Computed values

| Crystal | Symmetry | Case | Theory | Remark | Result |
|---|---|---|---|---|---|
| W2TaO8 | Cmmm | - | PW91 | - | N(E) within ~0.4 eV of E_F 0.140 states/eV per atom |
| W2Mo2Ge3Si5 | Amm2 | - | PBEsol | - | N(E) within ~0.4 eV of E_F 0.170 states/eV per atom |
| NbZrO4 | Pc | - | PBE | - | N(E) within ~0.4 eV of E_F 0.439 states/eV per atom |
| Ti3W3ZrHfSi8 | Pmm2 | - | PBE | - | N(E) within ~0.4 eV of E_F 0.547 states/eV per atom |
| Pu2C3-type Y2C3 | - | - | RPBE+SOC | - | N(E) within ~0.4 eV of E_F 0.359 states/eV per atom |
| Ti2WTa4C7 | Cm | under biaxial strain of -2.4% in the (001) plane, other dimensions fixed | LAK | doubtful: the average over energy may be far from the value at the Fermi level itself, and can even change the other way | N(E) within ~0.4 eV of E_F 0.280 states/eV per atom |
| FeNi2Se4 | Fd-3m | on the lattice of FeNi2S4 | PBEsol | - | N(E) within ~0.4 eV of E_F 0.422 states/eV per atom |
| Mn2PCl | Cm | (001)-plane biaxial strain: +2.4% | PBEsol | - | N(E) within ~0.4 eV of E_F 0.674 states/eV per atom; largest single-site spin moment (m_max) 3.300 μB; elastic strain energy 6.962 meV atom⁻¹; half-trace of the in-plane stress tensor (compression negative) 2.844 GPa |
| VTi2HfO8 | P-4m2 | - | PBEsol | - | N(E) within ~0.4 eV of E_F 0.255 states/eV per atom; degree of spin polarisation around E_F 79.45 %; largest single-site spin moment (m_max) 0.862 μB |
| WHf2SiO8 | I-4m2 | - | PBE | doubtful: a missing or small moment may come from starting with too little spin, or none | N(E) within ~0.4 eV of E_F 0.454 states/eV per atom |
| CoTe | Cmcm | - | PBEsol | - | N(E) within ~0.4 eV of E_F 0.843 states/eV per atom |
| IrVS4 | P21/c | at a pressure of 5 GPa | PBE | doubtful | N(E) within ~0.4 eV of E_F 0.455 states/eV per atom |